When a neutral Hf vacancy in HfTiO4 (space group C2/m) (36-atom cell) is calculated with DFT-PBE, the mean radial displacement of the defect's first coordination shell (positive outward) is 0.283 Å and the maximum atomic displacement in the host lattice is 1.278 Å. We ran DFT-PBE on a neutral selenium vacancy (VSe) (next to 3 Ga and 1 Li) in LGSe (LiGaSe2) (space group #160) (supercell size: 28 atoms) and found that its mean radial displacement of the defect's first coordination shell (positive outward) is -0.132 Å and its maximum atomic displacement in the host lattice is 2.242 Å.